DFT results

formula, space group, method, remark, mixing enthalpy with respect to P1 AgGaClBr₃ and P1 AgAlClBr₃ [meV per atom]
Ag2AlGaCl2Br6, P1, HSEsol, doubtful: it includes the strain energy of another functional's geometry, -0.095